Simulation summary

Compound & Space group & Functional & Result \\
\hline
Pd$_{4}$Ag$_{3}$Bi$_{2}$ & P$\bar{3}$m1 & r2SCAN & electrons per atom (filled shells, Bi 6p) 3.3; band centre from the Fermi level (filled shells, Bi 6p) -3.97 eV \\
YCo$_{2}$RuC & P4/mmm & r2SCAN & electrons per atom (filled shells, C 2p) 3.4; band centre from the Fermi level (filled shells, C 2p) -5.51 eV \\
K$_{2}$Pt & Fm$\bar{3}$m & r2SCAN & electrons per atom (filled shells, K 3p) 6.0; band centre from the valence band top (filled shells, K 3p) -13.80 eV; electrons per atom (filled shells, Pt 5d) 9.7; band centre from the valence band top (filled shells, Pt 5d) -0.13 eV \\
C$_{12}$H$_{12}$Cl$_{4}$N$_{2}$O$_{4}$ & C2/c & r2SCAN+rVV10 & electrons per atom (filled shells, C 2p) 2.5; band centre from the valence band top (filled shells, C 2p) -5.38 eV; electrons per atom (filled shells, H 1s) 0.7; band centre from the valence band top (filled shells, H 1s) -5.20 eV; electrons per atom (filled shells, O 2p) 4.5; band centre from the valence band top (filled shells, O 2p) -3.54 eV \\
MnCo$_{3}$Sb$_{12}$ & R$\bar{3}$ & r2SCAN & electrons per atom (filled shells, Sb 5p) 3.3; band centre from the Fermi level (filled shells, Sb 5p) -3.38 eV \\
VCrMn & P4mm & r2SCAN & electrons per atom (filled shells, V 3d) 3.9; band centre from the Fermi level (filled shells, V 3d) -1.81 eV; electrons per atom (filled shells, Cr 3d) 5.1; band centre from the Fermi level (filled shells, Cr 3d) -2.23 eV; electrons per atom (filled shells, Mn 3d) 5.8; band centre from the Fermi level (filled shells, Mn 3d) -2.60 eV \\
CaLa$_{2}$PtO$_{6}$ & P2$_{1}$/c & r2SCAN & electrons per atom (filled shells, O 2p) 4.9; band centre from the valence band top (filled shells, O 2p) -2.77 eV \\
Mn3Ni12Ge & P4/mmm & r2SCAN & electrons per atom (filled shells, Ge 4p) 3.2; band centre from the Fermi level (filled shells, Ge 4p) -4.97 eV \\
Tl$_{4}$PbSe$_{3}$ & P4/ncc & r2SCAN+rVV10 & electrons per atom (filled shells, Se 4p) 4.5; band centre from the valence band top (filled shells, Se 4p) -2.38 eV \\
La$_{2}$Co$_{3}$Si & R$\bar{3}$m & r2SCAN & electrons per atom (filled shells, Si 3p) 2.9; band centre from the Fermi level (filled shells, Si 3p) -3.54 eV \\
LuUO$_{4}$ & R$\bar{3}$m & r2SCAN+U & electrons per atom (filled shells, Lu 5d) 1.1; band centre from the valence band top (filled shells, Lu 5d) -4.28 eV; electrons per atom (filled shells, Lu 4f) 14; band centre from the valence band top (filled shells, Lu 4f) -3.49 eV; electrons per atom (filled shells, U 6d) 1.5; band centre from the valence band top (filled shells, U 6d) -5.05 eV \\
LaHO & P4/nmm & r2SCAN & electrons per atom (filled shells, La 5d) 1.3; band centre from the valence band top (filled shells, La 5d) -2.10 eV; electrons per atom (filled shells, La 4f) 0.2; band centre from the valence band top (filled shells, La 4f) -1.28 eV; electrons per atom (filled shells, O 2p) 4.7; band centre from the valence band top (filled shells, O 2p) -1.90 eV \\
RhPt$_{12}$In$_{3}$ & P4/mmm & r2SCAN & electrons per atom (filled shells, In 5p) 2.1; band centre from the Fermi level (filled shells, In 5p) -4.83 eV \\
Ag$_{2}$BiGaS$_{4}$ & Pmn2$_{1}$ & r2SCAN & electrons per atom (filled shells, Ag 4d) 9.8; band centre from the valence band top (filled shells, Ag 4d) -2.87 eV; electrons per atom (filled shells, Bi 6s) 1.9; band centre from the valence band top (filled shells, Bi 6s) -10.47 eV; electrons per atom (filled shells, Bi 6p) 2.2; electrons per atom (filled shells, Ga 4s) 1.0 \\
NaAgPuS3 & P21/m & r2SCAN & electrons per atom (filled shells, Ag 4d) 9.8; band centre from the valence band top (filled shells, Ag 4d) -3.34 eV; electrons per atom (filled shells, Pu 6d) 2.4; electrons per atom (filled shells, Pu 5f) 5.1; band centre from the valence band top (filled shells, Pu 5f) -1.41 eV; electrons per atom (filled shells, S 3p) 4.7 \\
NaTlSnF$_{6}$ & P312 & r2SCAN & electrons per atom (filled shells, Sn 5p) 0.7; band centre from the valence band top (filled shells, Sn 5p) -4.16 eV; electrons per atom (filled shells, F 2p) 5.6; band centre from the valence band top (filled shells, F 2p) -2.71 eV \\